DFT results

Task: estimate the r2SCAN ΔSCF on HSE06 geometries result for an As atom (bonded to 1 Ga at 2.52 Å and 2 In at 2.59 to 2.63 Å; 2.7 Å from the defect's centre; 1.9 Å into the In0.5Ga0.5As from the interface) at a Ga dangling bond (backed by two As and one O) with Si in place of the Ga (charge 0; 0.2 Å into the In0.5Ga0.5As from the interface) in a stack of Al2O3 on In0.5Ga0.5As(001) with cation termination (remark: atoms' shifts narrowly missed their lab check; one small model of the interface; the alloy is an ordered stand-in).
Answer: core-level As 3d binding-energy shift (relative to the same atom without the defect) -0.10 eV